DFT results

Calculations on BSi$_2$As (I$\bar{4}$2d, #122) (+0.5% (100) biaxial strain) with hybrid DFT (HSE06) yield a lattice constant c of 10.08 Å, a density of 3.622 g/cm³, a mean distance to the nearest neighbour of 2.118 Å, a shortest distance from Si to its first shell of neighbours of 2.027 Å, a longest distance from Si to its first shell of neighbours of 2.028 Å and a strain normal to the (100) plane of -0.312 %.
With hybrid DFT (HSE06), we obtain for Mg$_2$CdZnO$_4$ (P$\bar{4}$m2, #115) (uniaxial strain ∥ [001]: -0.5%) a calculated smallest direct gap of 2.932 eV.
With DFT (LDA), we obtain for Fe4Al3 (I4/mmm) a net magnetic moment of 1.11 μB/atom.
Calculations on TaRu5 (P-62m) with AM05 yield a formation energy of -0.09 eV/atom.
Calculations on BaCaOTe (P6$_3$mc, #186) with BEEF-vdW yield an elastic Debye temperature of 195.2 K.
With r²SCAN+D3(BJ), we obtain for KGaGeS$_4$ (I$\bar{4}$, #82) a formation energy of -0.94 eV/atom.
Calculations on BaPt5 (P6/mmm) with WC yield a density of states within about 0.4 eV of the Fermi level of 0.705 states/eV per atom.
With HISS, we obtain for Mg3HgS4 (Cmmm) (+5.4% shear strain between [100] and [010]) a calculated band gap of 1.54 eV.